DFT results

According to RPBE against the same mixture, LiPtAl₂ (space group Fm-3m, cubic) (compare: mixture) has an energy above the competing-phase mixture (RPBE) of -15 meV atom⁻¹.
In the lab, Na3Sb (P63/mmc) shows a formation enthalpy of -227 kJ/mol (hexagonal, 298 K). At the r2SCAN level, hexagonal Na₃Sb shows a formation enthalpy of -0.58 eV/atom.
According to PBE, BaHf2O5 (space group Cmmm) has an atomic volume of 14.4 Å³ per atom.
According to r2SCAN, Sr₂RhO₄ (space group Cmce, orthorhombic) has a density of 5.93 g/cm^3, a decomposition energy (negative if stable) of -18 meV atom⁻¹, a cohesive energy of 5.13 eV/atom and a total DOS at the Fermi energy of 0.37 per eV per atom.